First-principles data

Within HISS, Ir on Si's site in diamond cubic Si (Fd-3m) (net spin 1 μB at charge 0 and 0 μB at charge -1) (remark: such values missed their lab check) is found to have a classical (Franck-Condon) emission energy for radiative electron capture at charge 0 of 0.12 eV, a vertical photoionization energy for electron emission from charge state -1 of 0.47 eV, a vertical emission energy for radiative hole capture at charge state -1 of 0.95 eV and a vertical photoionisation energy for hole release from charge state 0 of 1.30 eV.
an adsorbed Co monomer on a pseudomorphic W double layer on Ta(110) was studied in RPBE (remark: not checked against measurements; the added element's arrangement is assumed), where its lowest hopping diffusion barrier equals 0.534 eV.
the reaction Hf(NH)F* + H* → Hf(NH)* + HF* on Hf/N-terminated HfN(100) was studied in rev-vdW-DF2 (remark: this method missed its lab check; freeing the products takes more than this barrier; the path's real top is probably higher; a lower minimum lies just before the saddle; only an estimate, as no saddle converged; a reactant or product has no intact minimum), where its E_act vs. separately adsorbed reactants equals 2.97 eV.
A surface Hf atom (bonded to 4 O and 2 F, and to Br of the adsorbate; 0.9 Å below the adsorbate-free surface's top heavy atom) beside reacted HBr (split into Br (on Hf) and H (on O)) on fluorinated (001)-oriented m-HfO2 slab with 7.6 bridge-bonded F atoms per nm² (adsorbed at an areal density of 0.95/nm²) was studied in PBEsol ΔSCF on r2SCAN+rVV10 geometries (remark: its lab check passed, but had no case like this; one of several forms of this termination; the surface is metastable, as it has a lower form; its calibration, in a metal, may not carry over; other products may be lower; less sure for a transition metal in a compound), where its E_B(Hf 4f7/2) (adsorbate-free surface E_vac = 0, calibrated to one experimental line) equals 22.58 eV.
the N_O defect in a-Ga-Zn-O (Ga/Zn = 2/1) (on a threefold-coordinated O site with Ga (1.82, 1.95 Å) and Zn (1.98 Å) neighbors in the pristine host) was studied in r²SCAN (remark: a learned potential made the glass; not checked against measurements, and a related check on crystals missed; the RPA puts such levels lower in energy; one site in one model), where its transition level ε(+1/−1) measured down from the CBM equals 0.61 eV.
Within r2SCAN+rVV10, the band of the symmetric N-H stretch of hydrogen-bonded NH2 bonded to Si (mixed with the N-H stretch of weakly hydrogen-bonded NH bonded to two Si; one mode per cell) at the reacting site after the step N-H* + N-Hf(NH2)3* → (N)2Hf(NH2)2* + NH3 (earlier: HfCl4 binds at N-H and loses Cl as HCl, then NH3 replaces the grafted group's Cl with NH2, releasing HCl (three times)) on (0001) face of beta-Si3N4 carrying 6.0 NH2 sites and 6.0 NH sites per nm² (slab model with a cell area of 1.5 nm²) (remark: not checked against measurements; the product may have lower forms) is found to have an integrated IR absorption intensity per cell, polarised along the surface normal of 10 km/mol.
Within r2SCAN+rVV10 on r2SCAN geometries, cleavage along a (100) plane doped with Pt at Ti sites in titanium(III) nitride (TiN) (Fm-3m, No. 225) (areal density of Pt 2.79 per nm² (1 every 4 planar primitive cells), neutral cell, cut across a 2.12 Å interlayer gap, mixed Ti/N termination on each face) (remark: not checked against measurements) is found to have a change in unrelaxed cleavage energy per Pt atom with respect to the pristine crystal of -1.47 eV, a rigid-block cohesive strength estimated at the separation of maximum traction in r2SCAN of 26.4 GPa and a relative change in peak traction compared with the pure crystal, estimated at the r2SCAN peak opening of -22.3 %.
A surface O atom (bonded to 2 Ga, and to Ga of the adsorbate; level with the adsorbate-free surface's top heavy atom) beside reacted GaMe3 (split into C2H6Ga (on O) and CH3 (on Ga)) on bare β-Ga2O3 (010) surface (adsorbed at an areal density of 0.73/nm²) was studied in r2SCAN on r2SCAN+rVV10 geometries (remark: the surface is metastable, as it has a lower form; other products may be lower), where its Q_Bader of O (ground state) equals -1.30 e and its q_Bader(O) with the core hole (hole charge included) equals -0.79 e.
The reaction H(surface) + 1/2 F2(g) → F(surface) + 1/2 H2(g) on diamond(100)-(2×1), with one H on each dimer atom, after replacing 1.0 H per nm² by F (in-plane supercell area: 1.01 nm2) was studied in RPBE//r2SCAN+rVV10 (remark: r2SCAN+rVV10 missed its lab check on metals), where its cumulative average reaction energy up to this coverage, starting from zero equals -1.87 eV.
An In atom (bonded to 6 O; 3.45 Å from the defect) at an O vacancy holding two H (charge +2; as one H on metal and a hydroxyl; the missing O was bonded to 2 In, 1 Ga and 1 Zn; nearest metals In at 2.2 Å, Zn at 2.2 Å, In at 2.3 Å, Ga at 2.3 Å and In at 3.4 Å) in amorphous In-Ga-Zn oxide (In:Ga:Zn = 5:1:3) was studied in r²SCAN (remark: such values missed their lab check, which had only other elements; a learned potential made the glass; the sign means little, as η is near 1), where its ¹¹⁵In quadrupolar coupling constant C_Q equals 173 MHz and its η (EFG) equals 0.94.
An O atom (bonded to 1 In and 3 Zn; 2.92 Å from the defect) at an O vacancy holding two H (charge +2; as one H on metal and a hydroxyl; the missing O was bonded to 2 In and 2 Zn; nearest metals Zn at 1.9 Å, In at 2.4 Å, Zn at 2.7 Å, In at 2.7 Å and Zn at 3.1 Å) in amorphous ternary oxide containing indium and zinc in a mole ratio of 1 to 2 was studied in LAK on r2SCAN geometries (remark: such values missed their lab check; a learned potential made the glass; the sign means little, as η is near 1), where its NQCC C_Q for ¹⁷O equals 2.09 MHz.
Within GGA-PBEsol, HfO2, polar orthorhombic Pca21 structure, O sublattice 1.56% vacant with no charge compensation ((001) film strained 0% biaxially, Hf32O63 model cell, O migrating across the cation planes during uniform switching via Pbcm) (remark: the same calculation in r2SCAN+rVV10 missed its lab check; real films switch at far lower fields) is found to have an intrinsic coercive field from the maximum slope of the switching path, forward of 18.2 MV/cm and an E_c,int from the path's maximum slope, backward direction of 18.2 MV/cm.
gaseous MoCl(NCMe)2 (name: bis(acetonitrile)chloromolybdenum) was studied in ωB97M-V//ωB97X-D3(BJ), where its Mo 4d component of the MO emptied upon vertical ionization equals 79 %, its Cl 3p component of the MO emptied upon vertical ionization equals 8 %, its N 2p component of the MO emptied upon vertical ionization equals 6 % and its root-mean-square (RMS) radius of the orbital from which the electron is removed in vertical ionization equals 1.4 Å.
A pair made of a rhenium dopant on a tungsten site and a chlorine dopant on a selenium site in 2H-tungsten(IV) selenide (2H polytype, at the measured lattice, charge 0, atom: Re with 5 Se at 2.44 to 2.51 Å and 1 Cl at 3.15 Å, part of the defect) was studied in r2SCAN ΔSCF (remark: such values missed their lab check, which had only other elements; the frozen core may make Re's shifts too large), where its Re 4f BE shift referenced to the rhenium-on-tungsten defect with charge +1 equals -1.38 eV, its Re 4f BE shift due to initial-state effects, relative to the Re-on-W defect at q = +1 equals -1.38 eV and its final-state component of the Re 4f CLS (vs. Re_W with q = +1) equals 0.00 eV.
Within r2SCAN+rVV10//rev-vdW-DF2, the reaction Mo(PhEt)2* → Mo(PhEt)* + PhEt* on Mo(321) precovered with 5.4 CO per nm² (1.67 nm² cell, PhEt: ethylbenzene) (remark: the same calculation in rev-vdW-DF2 missed its lab check on clean surfaces' barriers; an adsorbate's ring lies on the surface, and has nearly left its metal) is found to have a barrier height from the adsorbed reactant to the transition state of 0.52 eV.
Within r2SCAN on r2SCAN+rVV10 geometries, a freestanding HfO2 membrane with (-111) faces and 6 cation layers, derived from the monoclinic P21/c polymorph (2 H2O adsorbed per face, 2 Y for Hf and 1 O vacancy per 44 Å² cell, dopants in the second cation layer) (remark: not checked against measurements; sensitive to the arrangement of H) is found to have a Δ(E_vac,near − E_vac,far) on doping (faces near to and far from the dopants) of -0.09 eV.